Computed values

When monoclinic La8IrGa2 (space group C2/m) is calculated with r2SCAN, the Drude plasma energy ħΩ_p is 2.17 eV, the rms electron group velocity at E_F is 2.54 ×10⁵ m/s, the ρλ is 28.5 ×10⁻¹⁶ Ω m², the minimum plasma energy ħω_p is 2.03 eV, the maximum plasma energy ħω_p is 2.25 eV and the ρ_0λ along the best axis is 26.0 ×10⁻¹⁶ Ω m².

When monoclinic Ca8Au2Al (space group C2/m) is calculated with r2SCAN, the Drude plasma energy ħΩ_p is 2.21 eV, the rms electron group velocity at E_F is 3.20 ×10⁵ m/s, the ρλ is 34.5 ×10⁻¹⁶ Ω m², the minimum plasma energy ħω_p is 2.05 eV, the maximum plasma energy ħω_p is 2.30 eV and the ρ_0λ along the best axis is 32.4 ×10⁻¹⁶ Ω m².

When monoclinic Zr2Ti4Ga3N3 (space group C2/c) is calculated with r2SCAN, the Drude plasma energy ħΩ_p is 2.54 eV, the rms electron group velocity at E_F is 3.07 ×10⁵ m/s, the ρλ is 24.9 ×10⁻¹⁶ Ω m², the minimum plasma energy ħω_p is 1.92 eV, the maximum plasma energy ħω_p is 3.01 eV and the ρ_0λ along the best axis is 18.5 ×10⁻¹⁶ Ω m².

When tetragonal Cu9Al2Ge (space group P4/mmm) is calculated with r2SCAN, the Drude plasma energy ħΩ_p is 7.45 eV, the rms electron group velocity at E_F is 9.77 ×10⁵ m/s, the ρλ is 8.97 ×10⁻¹⁶ Ω m², the minimum plasma energy ħω_p is 7.14 eV, the maximum plasma energy ħω_p is 7.60 eV and the ρ_0λ along the best axis is 8.61 ×10⁻¹⁶ Ω m².

We ran r2SCAN on orthorhombic Ba2MgAu3 (space group Fmmm) and found that its Drude plasma energy ħΩ_p is 4.12 eV, its rms electron group velocity at E_F is 5.12 ×10⁵ m/s, its ρλ is 17.1 ×10⁻¹⁶ Ω m², its minimum plasma energy ħω_p is 3.06 eV, its maximum plasma energy ħω_p is 4.56 eV and its ρ_0λ along the best axis is 14.6 ×10⁻¹⁶ Ω m².

We ran r2SCAN on orthorhombic La3Zn8 (space group Immm) and found that its Drude plasma energy ħΩ_p is 3.86 eV, its rms electron group velocity at E_F is 4.05 ×10⁵ m/s, its ρλ is 14.3 ×10⁻¹⁶ Ω m², its minimum plasma energy ħω_p is 3.04 eV, its maximum plasma energy ħω_p is 4.46 eV and its ρ_0λ along the best axis is 10.0 ×10⁻¹⁶ Ω m².

When Tb2Ni2In (space group Cmmm) is calculated with r2SCAN, the Drude plasma energy ħΩ_p is 4.36 eV, the rms electron group velocity at E_F is 5.28 ×10⁵ m/s, the ρλ is 14.4 ×10⁻¹⁶ Ω m², the minimum plasma energy ħω_p is 2.75 eV, the maximum plasma energy ħω_p is 5.21 eV and the ρ_0λ along the best axis is 10.2 ×10⁻¹⁶ Ω m².

We ran r2SCAN on Mg2Ru2SnGe (space group P4mm) and found that its Drude plasma energy ħΩ_p is 2.58 eV, its rms electron group velocity at E_F is 3.74 ×10⁵ m/s, its ρλ is 29.6 ×10⁻¹⁶ Ω m², its minimum plasma energy ħω_p is 1.06 eV, its maximum plasma energy ħω_p is 3.07 eV and its ρ_0λ along the best axis is 21.3 ×10⁻¹⁶ Ω m².

We ran r2SCAN on cubic HfNiPdSn (space group F-43m) and found that its Drude plasma energy ħΩ_p is 4.19 eV, its rms electron group velocity at E_F is 5.20 ×10⁵ m/s and its ρλ is 14.8 ×10⁻¹⁶ Ω m².

We ran r2SCAN+rVV10 on monoclinic AuSn6Se3S2 (space group C2/m) and found that its Drude plasma energy ħΩ_p is 3.95 eV, its rms electron group velocity at E_F is 7.14 ×10⁵ m/s, its ρλ is 24.0 ×10⁻¹⁶ Ω m², its minimum plasma energy ħω_p is 3.67 eV, its maximum plasma energy ħω_p is 4.33 eV and its ρ_0λ along the best axis is 20.6 ×10⁻¹⁶ Ω m².

When ScZn2Ga (space group P4/mmm) is calculated with r2SCAN, the Drude plasma energy ħΩ_p is 6.34 eV, the rms electron group velocity at E_F is 6.99 ×10⁵ m/s, the ρλ is 9.33 ×10⁻¹⁶ Ω m², the minimum plasma energy ħω_p is 6.20 eV, the maximum plasma energy ħω_p is 6.59 eV and the ρ_0λ along the best axis is 8.53 ×10⁻¹⁶ Ω m².

When tetragonal DyRu2Si2 (space group I4/mmm) is calculated with r2SCAN, the Drude plasma energy ħΩ_p is 4.80 eV, the rms electron group velocity at E_F is 5.98 ×10⁵ m/s, the ρλ is 13.3 ×10⁻¹⁶ Ω m², the minimum plasma energy ħω_p is 4.28 eV, the maximum plasma energy ħω_p is 5.69 eV and the ρ_0λ along the best axis is 9.71 ×10⁻¹⁶ Ω m².

We ran r2SCAN on tetragonal Ta5Ni4As4 (space group I4/m) and found that its Drude plasma energy ħΩ_p is 2.40 eV, its rms electron group velocity at E_F is 2.85 ×10⁵ m/s, its ρλ is 25.2 ×10⁻¹⁶ Ω m², its minimum plasma energy ħω_p is 2.32 eV, its maximum plasma energy ħω_p is 2.57 eV and its ρ_0λ along the best axis is 22.2 ×10⁻¹⁶ Ω m².

When tetragonal AgAu15In4 (space group P4/mmm) is calculated with r2SCAN, the Drude plasma energy ħΩ_p is 7.43 eV, the rms electron group velocity at E_F is 11.2 ×10⁵ m/s, the ρλ is 10.3 ×10⁻¹⁶ Ω m², the minimum plasma energy ħω_p is 7.01 eV, the maximum plasma energy ħω_p is 7.63 eV and the ρ_0λ along the best axis is 9.74 ×10⁻¹⁶ Ω m².

We ran r2SCAN on monoclinic SrAu3Ga2 (space group C2/m) and found that its Drude plasma energy ħΩ_p is 3.70 eV, its rms electron group velocity at E_F is 5.63 ×10⁵ m/s, its ρλ is 21.6 ×10⁻¹⁶ Ω m², its minimum plasma energy ħω_p is 2.89 eV, its maximum plasma energy ħω_p is 4.47 eV and its ρ_0λ along the best axis is 14.6 ×10⁻¹⁶ Ω m².

When Ca3Zr2TaN6 (space group C2/m) is calculated with r2SCAN, the Drude plasma energy ħΩ_p is 3.65 eV, the rms electron group velocity at E_F is 6.51 ×10⁵ m/s, the ρλ is 24.4 ×10⁻¹⁶ Ω m², the minimum plasma energy ħω_p is 3.51 eV, the maximum plasma energy ħω_p is 3.84 eV and the ρ_0λ along the best axis is 22.1 ×10⁻¹⁶ Ω m².

We ran r2SCAN on tetragonal Hf2PdAl2 (space group P4/mbm) and found that its Drude plasma energy ħΩ_p is 2.25 eV, its rms electron group velocity at E_F is 3.13 ×10⁵ m/s, its ρλ is 33.9 ×10⁻¹⁶ Ω m², its minimum plasma energy ħω_p is 1.98 eV, its maximum plasma energy ħω_p is 2.72 eV and its ρ_0λ along the best axis is 25.3 ×10⁻¹⁶ Ω m².

When tetragonal La2Rh3ZnSi4 (space group P-4m2) is calculated with r2SCAN, the Drude plasma energy ħΩ_p is 3.99 eV, the rms electron group velocity at E_F is 4.50 ×10⁵ m/s, the ρλ is 14.9 ×10⁻¹⁶ Ω m², the minimum plasma energy ħω_p is 2.38 eV, the maximum plasma energy ħω_p is 4.59 eV and the ρ_0λ along the best axis is 11.7 ×10⁻¹⁶ Ω m².

We ran r2SCAN on tetragonal Co5Al2GeB2 (space group P4/mbm) and found that its Drude plasma energy ħΩ_p is 3.11 eV, its rms electron group velocity at E_F is 3.66 ×10⁵ m/s, its ρλ is 20.3 ×10⁻¹⁶ Ω m², its minimum plasma energy ħω_p is 2.09 eV, its maximum plasma energy ħω_p is 4.50 eV and its ρ_0λ along the best axis is 10.8 ×10⁻¹⁶ Ω m².

We ran r2SCAN on orthorhombic Sr4RhGa3 (space group Pmm2) and found that its Drude plasma energy ħΩ_p is 2.57 eV, its rms electron group velocity at E_F is 3.55 ×10⁵ m/s, its ρλ is 28.1 ×10⁻¹⁶ Ω m², its minimum plasma energy ħω_p is 1.99 eV, its maximum plasma energy ħω_p is 3.02 eV and its ρ_0λ along the best axis is 22.1 ×10⁻¹⁶ Ω m².

We ran r2SCAN on V4InSnC2 (space group P-6m2) and found that its Drude plasma energy ħΩ_p is 3.14 eV, its rms electron group velocity at E_F is 2.75 ×10⁵ m/s, its ρλ is 15.1 ×10⁻¹⁶ Ω m², its minimum plasma energy ħω_p is 1.94 eV, its maximum plasma energy ħω_p is 3.59 eV and its ρ_0λ along the best axis is 11.9 ×10⁻¹⁶ Ω m².

When tetragonal SrAu3Zn (space group I4mm) is calculated with r2SCAN, the Drude plasma energy ħΩ_p is 5.43 eV, the rms electron group velocity at E_F is 8.25 ×10⁵ m/s, the ρλ is 14.5 ×10⁻¹⁶ Ω m², the minimum plasma energy ħω_p is 4.21 eV, the maximum plasma energy ħω_p is 5.95 eV and the ρ_0λ along the best axis is 12.6 ×10⁻¹⁶ Ω m².

When monoclinic Ca6Zn2N (space group P2_1/c) is calculated with r2SCAN, the Drude plasma energy ħΩ_p is 2.63 eV, the rms electron group velocity at E_F is 3.43 ×10⁵ m/s, the ρλ is 26.4 ×10⁻¹⁶ Ω m², the minimum plasma energy ħω_p is 2.55 eV, the maximum plasma energy ħω_p is 2.76 eV and the ρ_0λ along the best axis is 24.6 ×10⁻¹⁶ Ω m².

We ran r2SCAN on monoclinic TiPt3Al (space group C2/c) and found that its Drude plasma energy ħΩ_p is 3.65 eV, its rms electron group velocity at E_F is 4.57 ×10⁵ m/s, its ρλ is 18.1 ×10⁻¹⁶ Ω m², its minimum plasma energy ħω_p is 2.33 eV, its maximum plasma energy ħω_p is 5.00 eV and its ρ_0λ along the best axis is 10.1 ×10⁻¹⁶ Ω m².